Computed values

With scalar-relativistic PBE0, we obtain for the Ge + Ta system (two neutral atoms in free space) (lowest electronic state found, relative to the separate atoms) (remark: not checked against measurements) an E$_{int}$ at R = 0.8 Å of 464.6 eV and an E$_{int}$ at R = 0.9 Å of 282.3 eV.
Calculations on CHNC adsorbed on the Ni(111) surface with r2SCAN+rVV10//rev-vdW-DF2 (remark: the same calculation in rev-vdW-DF2 missed its lab check) yield a formation energy taking CH$_4$(g), NH$_3$(g) and H$_2$(g) as reference states of 4.32 eV.
Calculations on gaseous Ni(EtCp)H (name: (ethylcyclopentadienyl)hydridonickel) with PBE0-D3(BJ)//ωB97X-D3(BJ) (remark: not checked against measurements; the double hybrid and the other functionals disagree) yield a vertical electron affinity of 0.89 eV and an adiabatic electron affinity of 1.12 eV.
Calculations on an adlayer of CO on Si-terminated TaSi2(10-12) (1.53 nm² cell) with r2SCAN+rVV10//rev-vdW-DF2 (remark: not checked against measurements; lies above a mixture of thinner and denser layers in rev-vdW-DF2) yield an average adsorption energy per adsorbate at a coverage of 7.9 nm⁻² (negative if bound) of -1.05 eV.
With r2SCAN+rVV10, we obtain for the etch step (*Si)(*SiH)SiF2 + HF(g) + NH3(g) → (*Si)SiF3 + *SiH2 + NH3(g) (HF breaking the Si-Si chain bond, with NH3 as the proton's relay; once the site has reacted with 1 HF) on Si(110) surface with each topmost Si atom bonded to one H atom (1.25 nm² cell) a shift in the out-of-plane dipole per cell relative to the pre-step surface (positive toward vacuum, after reaction and loss of any volatile product) of -0.04 e Å.
With transition-state theory on ωB97M-V//r2SCAN+rVV10, we obtain for tetrakis(dimethylamido)zirconium adsorbed on amorphous HfO$_2$ with 6.7 OH/nm² (1.19 nm² cell, gas at 10 Pa) (remark: not checked against measurements; one patch of a glass that a learned potential made) a log10 of the equilibrium fractional coverage by the intact molecule at 250 °C, ignoring reactions of -6.9.
With optB88-vdW//rev-vdW-DF2, we obtain for cyclo-CH$_2$CH$_2$CH$_2$CHCHCH_ads at the Rh(111) surface (remark: the same calculation in rev-vdW-DF2 missed its lab check) a formation energy (reference species: CH$_4$(g), H$_2$(g)) of 3.89 eV.
Calculations on the reaction RuCp2(g) + 1/2 [Al(N(CH3)2)3]2(g) → RuAl(s) + 2 CpH(g) + 3 CH3NCH2(g) + 1/2 H2(g) with ωB97M(2) with measured sublimation enthalpies and rev-vdW-DF2's formation energy of the solid (remark: the same calculation in ωB97M-V missed its lab check) yield a Δ$_r$H(298 K) of 4.86 eV.
Calculations on the Zr + Pb system (two neutral atoms in free space) (lowest electronic state found, head-on collision, by centre-of-mass energy) with scalar-relativistic ωB97M-V (remark: not checked against measurements) yield a turning-point distance for a collision energy of 300 eV of 0.992 Å, a turning-point distance for a collision energy of 1000 eV of 0.741 Å and a turning-point distance for a collision energy of 3000 eV of 0.538 Å.
With r2SCAN ΔSCF, we obtain for a W atom (bonded to 1 O at 2.31 Å and 8 W at 2.65 to 3.18 Å; in the electrode's outer plane) in a stack of W(110)/a-SiO$_2$/W(110) MIM structure with 1.8 added oxygen atoms per nm² (remark: atoms' shifts narrowly missed their lab check; one small model of the interface; the stack has a lower, rebuilt form) a W 4f7/2 XPS peak position in binding energy (E$_F$ = 0, calibrated to one measured peak) of 31.04 eV and a W 4f core-level shift relative to the mean binding energy inside the electrode of -0.06 eV.
Calculations on the gas-phase dissociative electron attachment e⁻ + GaMe(OMe)2 → Ga(OMe)2⁻ + CH3 with CCSD(T)//ωB97X-D3(BJ) (remark: not checked against measurements) yield a minimum energy thermochemically required for the reaction at 0 K of 1.08 eV.
With RPBE//rev-vdW-DF2, we obtain for iodine adatom layer on the TiN(100) surface exposing both nitrogen and titanium (1.07 nm² cell) (remark: not checked against measurements) an average formation energy per adsorbate at a coverage of 0.9 nm⁻², relative to gas-phase I2 of -1.56 eV, an average formation energy per adsorbate at a coverage of 1.9 nm⁻², relative to gas-phase I2 of -1.43 eV, an average formation energy per adsorbate at a coverage of 2.8 nm⁻², relative to gas-phase I2 of -1.33 eV, an average formation energy per adsorbate at a coverage of 3.7 nm⁻², relative to gas-phase I2 of -1.21 eV, an average formation energy per adsorbate at a coverage of 4.7 nm⁻², relative to gas-phase I2 of -1.08 eV and an average formation energy per adsorbate at a coverage of 5.6 nm⁻², relative to gas-phase I2 of -0.99 eV.
With r2SCAN+rVV10, we obtain for the etch step HF(g) → F (on 1 Si) + H (on 1 N) (HF splitting its H-F bond, starting over Si and N) on clean (0001)-oriented β-Si$_3$N$_4$ slab (1.50 nm² cell) (remark: the surface is metastable, as it has a lower form) a zero-point energy correction to the reaction energy, from separated reactants to product of 0.14 eV.
With transition-state theory on rev-vdW-DF2//r2SCAN+rVV10, we obtain for the reaction [C2F3O2]* + HfCp(NMe2)3 → NMe2* + [C2F3O2]Hf(C5H5)(NMe2)2* (HfCp(NMe2)3 = (cyclopentadienyl)tris(dimethylamido)hafnium) at a full inhibitor layer of CF3COOH (bound by CF3COOH → C2O2F3* + ½ H2; 6.1 per nm²) on clean Cu(111) (1.48 nm² cell, gas at 10 Pa) (remark: not checked against measurements; a surface atom is drawn up, over an unknown barrier; an unconfirmed saddle; its electronic state is in doubt; with estimated vibrations) a log10 of the reverse rate constant in s⁻¹ at 250 °C of 6.1.
With PBEsol on HSE06 geometries, we obtain for the vacancy-vacancy pair (V$_\text{O}$–V$_\text{O}$) in monoclinic ZrO$_2$ (charge -1, spin 1/2, on the O site with 4 Zr at a mean 2.21 Å and the O site with 4 Zr at a mean 2.21 Å, about Ci symmetry, nucleus: Zr with 6 O at 2.05 to 2.26 Å, 3.46 Å from the atom with the most spin, mean of 2 alike) (remark: hardly checked against measurements for such a metal; much of the isotropic part may be the PAW potential's error; the isotropic part is numerically unsure by about 3 MHz; the orbital term is left out, and may be large; the isotropic part lacks core polarization) an isotropic component of the ⁹¹Zr hyperfine tensor of -2.04 MHz.
With r2SCAN on HSE06 geometries, we obtain for an interstitial N atom (N$_\text{i}$) in InGaZnO$_4$ (P2/m) (Ga and Zn ordered in rows, charge +2, spin 1/2, about Cs symmetry, nucleus: In with 6 O at 2.11 to 2.23 Å, 4.46 Å from the atom with the most spin, mean of 2 alike) (remark: the sign means little, as η is near 1) a quadrupolar coupling constant C$_Q$ of ¹¹⁵In of 173 MHz.
With GGA-PBEsol, we obtain for the band of the bend of OH bonded to two Ta (the higher in wavenumber of 2 such; one mode per cell) on amorphous Ta$_2$O$_5$ with 4.7 OH/nm² (1.3 nm² cell) (remark: such values missed their lab check in r2SCAN+rVV10; one small patch, and a learned potential made the glass) a wave number (harmonic) of 910 cm⁻¹.
With PBEsol on r2SCAN geometries, we obtain for a vacant ruthenium site at a basal (0001) fault of type I2 in Ru (P6$_3$/mmc) (remark: not checked against measurements; the reference site may not be converged) an E$_{seg}$ at the site nearest the fault plane, negative for binding of -0.228 eV.
With rev-vdW-DF2, we obtain for the reaction CHNH2* → CNH2* + H* on Si-terminated hexagonal MoSi2(10-11) (remark: this method missed its lab check) an activation barrier relative to the adsorbed reactant of 0.71 eV.
Calculations on an overlayer of NO on Si-terminated TiSi(210) (b < c < a setting) (0.97 nm² cell) with r2SCAN+rVV10//rev-vdW-DF2 (remark: not checked against measurements; may be too high, as it was run without spin) yield an average adsorption energy per adsorbate at a coverage of 1.0 nm⁻² (negative if bound) of -3.22 eV, an average adsorption energy per adsorbate at a coverage of 2.1 nm⁻² (negative if bound) of -3.24 eV, an average adsorption energy per adsorbate at a coverage of 4.1 nm⁻² (negative if bound) of -3.18 eV and an average adsorption energy per adsorbate at a coverage of 7.2 nm⁻² (negative if bound) of -2.64 eV.
With r2SCAN+rVV10, we obtain for SrTiO$_3$ in its perovskite form ((110) film clamped to the lattice of SrVO3, space group Imm2, pseudocubic axes a ≤ b) (remark: this method missed its lab check; functionals disagree on whether it's polar; the cell is polar, so this may be a frozen ferroelectric's response; r2SCAN+rVV10 missed a lab check of how strain shifts anatase's soft mode; omits the quantum motion that keeps real SrTiO3 non-polar) a wavenumber of the soft transverse optical phonon polarised along a of 46 cm⁻¹, a soft phonon frequency for polarization along b of 46 cm⁻¹, a soft-mode wavenumber along c of 149 cm⁻¹, a proportion of the ionic dielectric response along a arising from the soft phonon of 0.73, a fraction of the b-axis ionic permittivity due to the soft mode of 0.73 and a Δε$_{soft}$/ε$_{ion}$ along c of 0.83.
Calculations on the Mg + W system (two neutral atoms in free space) (lowest electronic state found, relative to the separate atoms) with scalar-relativistic MP2 (remark: not checked against measurements; lacks spin-orbit coupling, which matters here) yield an E$_{int}$ at R = 1 Å of 107.8 eV, an E$_{int}$ at R = 1.1 Å of 71.70 eV, an E$_{int}$ at R = 1.2 Å of 47.28 eV, an E$_{int}$ at R = 1.3 Å of 31.32 eV, an E$_{int}$ at R = 1.4 Å of 21.31 eV and an E$_{int}$ at R = 1.5 Å of 14.98 eV.
With rev-vdW-DF2 on r2SCAN+rVV10 geometries, we obtain for one CH4 molecule in hydrogen-free silicon oxycarbide glass with 9 atomic percent carbon (simulated as Si$_{42}$C$_{10}$O$_{64}$) (at one cell's lowest site, centred 3.35 Å from the nearest atom of the undisturbed glass, closest contact H to O 3.01 Å) (remark: not checked against measurements; the glass is a bond-switching model) a solution energy E$_{sol}$ (gas-phase reference, negative = bound) of -0.36 eV.
Calculations on a Pt-for-Si substitution (Pt$_\text{Si}$) in NiSi (Pnma) (rich limits set by the pure elements or spontaneous vacancies, ignoring other compounds) with optB86b-vdW on r2SCAN geometries (remark: not checked against measurements; may not be converged with the cell's size) yield a heat of solution of bulk platinum at the Ni-rich limit of 0.21 eV and a heat of solution of bulk platinum at the Si-rich limit of 1.19 eV.
With r²SCAN, we obtain for Ni substituting for Al at the Σ5 (310)[001] symmetric tilt grain boundary in NiAl with the CsCl structure (one antisite atom per 0.78 nm²) (remark: not checked against measurements) an energy of the solute at its most stable segregation site minus that on a substitutional site in bulk NiAl of -0.61 eV.
Calculations on the hydrolysis of the Si–O bond in SiH$_2$(OH)–OSiH$_3$ (hydrogen silsesquioxane cluster model) in water (3 further explicit waters, in pure water, associative path) with DLPNO-CCSD(T)/CBS//B3LYP-D4 plus ωB97M-V/SMD solvation (remark: this method missed its lab check) yield a relative Gibbs energy of the pre-reactive complex (25 °C, separated reactants as zero) of 20.6 kJ mol⁻¹, a Gibbs energy of the addition intermediate at 25 °C measured from the isolated reactants of 94.2 kJ mol⁻¹ and a product-complex free energy at 25 °C, referenced to the free reactants of 29.1 kJ mol⁻¹.
With r2SCAN+rVV10, we obtain for the etch step *NbCl2 + *Cl → NbCl3(g) (the Nb is an adatom, and takes Cl from the terrace) on (110) surface of niobium carrying 0.8 Cl per nm² on the terrace (1.23 nm² cell) (remark: the open-shell product is less sure) a ZPE correction to the reaction energy with products fully separated of -0.04 eV.
With PBEsol on r2SCAN geometries, we obtain for interstitial W (W$_\text{i}$) diffusion in Ta$_2$C (P$\bar{3}$m1) (remark: not checked against measurements) a migration energy in the (001) plane of 2.80 eV, an upper bound on the migration barrier for three-dimensional diffusion of 3.39 eV and a solution energy at the highest saddle point, relative to bulk W of 10.72 eV.
With vdW-DF2, we obtain for benzotriazole adsorbed on bare Mo(110) (coverage 0.89 per nm², intact) (remark: the same calculation in r2SCAN+rVV10 missed its lab check) an E$_{slab}$+ads − E$_{slab}$ − E$_{ads}$,free of -1.61 eV.
Calculations on a free-standing rock-salt (Fm-3m) MgO(210) slab with 5 cation layers (bare) with one-shot HSE06 on r2SCAN+rVV10 orbitals and geometries (remark: not checked against measurements; the k-mesh can miss a band edge) yield an average ionization potential of the two surfaces of 6.30 eV, an electron affinity χ (two-surface average) of 2.12 eV and a calculated E$_{gap}$ (counting any surface states) of 4.18 eV.
With HSE06+D3(BJ), we obtain for an O dangling bond backed by one Hf near the amorphous HfO$_2$/monolayer WSe$_2$ interface (1.3 Å into the amorphous HfO2 from interface 1) (remark: one site in one model; this method missed its lab check) a Fermi level at the +1/-1 charge-state crossover, relative to the monolayer WSe$_2$ VBM of 0.15 eV, a transition level below conduction band of monolayer WSe2 (+1/-1) of 1.60 eV, a +1/-1 trap level above the valence band edge of amorphous HfO$_2$ of 2.51 eV and an E$_C$ − E$_t$ (+1/-1, a-HfO$_2$) of 3.05 eV.
Calculations on the Ti + Sn system (two neutral atoms in free space) (lowest electronic state found, classical scattering by the repulsive part of the potential, by centre-of-mass energy) with scalar-relativistic MP2 (remark: not checked against measurements; less sure, as one determinant describes the pair poorly) yield a transport cross section at 100 eV of 4.60 Å², a transport cross section at 300 eV of 2.75 Å², a transport cross section at 1000 eV of 1.43 Å² and a transport cross section at 3000 eV of 0.735 Å².